Calculated properties

According to LDA, NaCaCoH6 in F-43m has a polycrystalline shear modulus in the Voigt-Reuss-Hill approximation of 35.69 GPa, a modulus of elasticity (Hill average) of 87.04 GPa, a C11 of 98.40 GPa, a C12 of 28.35 GPa and a C44 of 36.14 GPa.
At the PET-OMAD-S (machine-learned potential) level, MgAl2Se4 in P-42m shows a polycrystalline shear modulus in the Voigt-Reuss-Hill approximation of 19.39 GPa, a modulus of elasticity (Hill average) of 50.17 GPa, a C11 of 61.70 GPa, a C12 of 44.23 GPa, a C13 of 26.45 GPa and a C33 of 53.21 GPa.
According to EAM (force field), Zr4Ta4AgAu3 in I4mm (remark: doubtful: it relaxed to a cell whose proportions differ from the given one's by over 8%) has a polycrystalline shear modulus in the Voigt-Reuss-Hill approximation of 39.24 GPa, a modulus of elasticity (Hill average) of 107.7 GPa, a highest Γ-point phonon frequency of the simulation cell of 177.7 cm-1, a ZrTaAg–ZrTaAu mixing energy (P4/nmm endmembers as reference) of -4.585 meV atom⁻¹, a Poisson's ratio (Voigt–Reuss–Hill average) of 0.372 and a longitudinal wave speed c_L in a polycrystal of 3.924 km/s.
At the PET-MAD-S 1.6 (machine-learned potential) level, CsHgInBr6 in P312 shows a polycrystalline shear modulus in the Voigt-Reuss-Hill approximation of 5.43 GPa, a modulus of elasticity (Hill average) of 14.78 GPa, a C11 of 27.42 GPa, a C12 of 16.57 GPa, a C13 of 12.59 GPa and a C33 of 21.87 GPa.